First-principles data

r2SCAN gives LiYb3Cd2 (P-3m1, trigonal) an electronic density of states at the Fermi level N(EF) of 1.09 per eV per atom. r2SCAN predicts that SrLaRh2O6 (Imm2) has an electronic density of states at the Fermi level N(EF) of 0.39 per eV per atom. r2SCAN+rVV10 gives Ca7Sb3N2 (I4/mmm) an electronic density of states at the Fermi level N(EF) of 0.27 per eV per atom. r2SCAN gives La2Rh4ZnAs3 (P-4m2, tetragonal) an electronic density of states at the Fermi level N(EF) of 0.53 per eV per atom. r2SCAN predicts that SrRuSn4 (I4/mcm, tetragonal) has an electronic density of states at the Fermi level N(EF) of 0.34 per eV per atom. r2SCAN gives Co2Si (Pbcm) an electronic density of states at the Fermi level N(EF) of 0.43 per eV per atom. r2SCAN predicts that Ba2RhCuZn6 (Fm-3m, cubic) has an electronic density of states at the Fermi level N(EF) of 0.30 per eV per atom. r2SCAN gives YRh2In (P4/mmm, tetragonal) an electronic density of states at the Fermi level N(EF) of 0.15 per eV per atom. r2SCAN gives TiMn5Al4 (P4/mmm, tetragonal) an electronic density of states at the Fermi level N(EF) of 0.51 per eV per atom. r2SCAN+rVV10 predicts that CoPd5Se12 (C2/m) has an electronic density of states at the Fermi level N(EF) of 0.17 per eV per atom. r2SCAN predicts that SrHg3 (P63/mmc, hexagonal) has an electronic density of states at the Fermi level N(EF) of 0.51 per eV per atom. r2SCAN predicts that bcc tungsten has an electronic density of states at the Fermi level N(EF) of 0.38 per eV per atom. r2SCAN predicts that Ti8ZnSb2 (C2/m, monoclinic) has an electronic density of states at the Fermi level N(EF) of 0.66 per eV per atom. r2SCAN predicts that Am2CrGa6 (Fm-3m, cubic) has an electronic density of states at the Fermi level N(EF) of 0.42 per eV per atom. r2SCAN+rVV10 predicts that CaSc5Bi6 (C2/m, monoclinic) has an electronic density of states at the Fermi level N(EF) of 0.19 per eV per atom. r2SCAN gives LaAgZn2 (Fm-3m, cubic) an electronic density of states at the Fermi level N(EF) of 0.37 per eV per atom.